{"formula": "Si/Ti-terminated (131) surface of C54-type TiSi2 containing one W-on-Ti point defect 4.6 Å deep", "case": "axes a < b < c", "xc": "rev-vdW-DF2", "shortest d(W–Ti) [angstrom]": 3.18}